{"formula": "oxygen vacancy (V_O) close to the interface between amorphous HfO₂ and amorphous SiO₂ (model 2)", "case": "0.3 Å into the amorphous HfO2 from interface 1, total charge 0, reaction: the O vacancy + H2 → 2 H on its cations", "xc": "HSE06", "remark": "one path at one site in one model; the H2 is bound to the site; may include a change elsewhere in the stack; the start is hardly a minimum; not checked against measurements", "initial-state energy relative to the isolated neutral site and gas-phase H₂ [eV]": 0.95}